Calculated properties

| Crystal | System | Theory | Remark | E_seg relative to the film center (negative favors segregation) [eV per N] |
|---|---|---|---|---|
| free-standing (110)-cut membrane of rutile-structured SnO2 (P42/mnm) comprising 6 cationic layers | 2×1 cell, bare, 2 N and 1 V_O per 43 Å² cell with N substituted for O, dopants in the second cation layer | one-shot HSE06 on r²SCAN+rVV10 orbitals and geometries | the same calculation in r2SCAN+rVV10 missed its lab check | -0.077 |
| substrate-free ZrO2 film 6 cation layers thick, cut parallel to the (001) plane of the antipolar Pbca crystal | indexed on a 10.1 × 5.3 × 5.1 Å cell, bare, doped with 2 N for O and 1 O vacancy per 53 Å² cell, dopants in the second cation layer | PBEsol on r²SCAN+rVV10 geometries | the same calculation in r2SCAN+rVV10 missed its lab check; includes a lasting rearrangement of the host; includes a move of the O vacancy to the surface; the doped film is only metastable with the dopants in the middle; includes a rearrangement of a face with the dopants in the middle | -0.426 |